When orthorhombic Ir5Ta3 (space group Amm2, #38) (external pressure of 6 GPa) is calculated with PBEsol (remark: without LO-TO splitting), the highest optical phonon frequency at Γ is 222 1/cm. We ran PBEsol on CsYHgF6 (space group P312) (-1% uniaxial strain along [0001]) (remark: without LO-TO splitting) and found that its highest optical phonon frequency at Γ is 442 1/cm. We ran HSE06 on Ta2WNi (space group P4/mmm) (remark: without LO-TO splitting) and found that its highest optical phonon frequency at Γ is 213 1/cm. We ran PBEsol on orthorhombic Al2GaNP2 (space group Imm2, #44) (external pressure of 1.5 GPa) (remark: without LO-TO splitting) and found that its highest optical phonon frequency at Γ is 704 1/cm. We ran PBEsol on tetragonal SnCd4S5 (space group I4/mmm, #139) (external pressure of 2 GPa) (remark: without LO-TO splitting) and found that its highest optical phonon frequency at Γ is 273 1/cm. When trigonal Ga2Ni2Si (space group P-3m1, #164) is calculated with LDA (remark: without LO-TO splitting), the highest optical phonon frequency at Γ is 350 1/cm. When orthorhombic calcium peroxide (space group Immm, #71) (external pressure of 10 GPa) is calculated with r2SCAN (remark: without LO-TO splitting), the highest optical phonon frequency at Γ is 943 1/cm. We ran PBEsol on monoclinic Al3Ga2S8 (space group C2/m, #12) (remark: without LO-TO splitting) and found that its highest optical phonon frequency at Γ is 415 1/cm. We ran PBEsol on trigonal Zn4CdTe5 (space group P3m1, #156) ((0001) in-plane biaxial strain of +2%, no out-of-plane cell relaxation) (remark: without LO-TO splitting) and found that its highest optical phonon frequency at Γ is 192 1/cm. We ran PET-MAD-S 1.6 (machine-learned potential) on rhombohedral Ag2RhBa (space group R3m, #160) (remark: without LO-TO splitting) and found that its highest optical phonon frequency at Γ is 186 1/cm. When Sr2IrPdN2 (space group Pmmm) is calculated with PBEsol (remark: without LO-TO splitting), the highest optical phonon frequency at Γ is 868 1/cm. We ran r2SCAN on rhombohedral GaYCO (space group R-3m, #166) (remark: without LO-TO splitting) and found that its highest optical phonon frequency at Γ is 666 1/cm. We ran PBEsol on L12 SnPt3 (space group Pm-3m, #221) (remark: without LO-TO splitting) and found that its highest optical phonon frequency at Γ is 176 1/cm. When rhombohedral ZnAuNiY (space group R3m, #160) (+2.25% (0001) biaxial strain) is calculated with r2SCAN (remark: without LO-TO splitting), the highest optical phonon frequency at Γ is 192 1/cm. We ran PBEsol on tetragonal Mg2BaP2 (space group I4/mmm, #139) (remark: without LO-TO splitting) and found that its highest optical phonon frequency at Γ is 345 1/cm. When Al2ScSn (space group P4/mmm) is calculated with PBEsol (remark: without LO-TO splitting), the highest optical phonon frequency at Γ is 287 1/cm.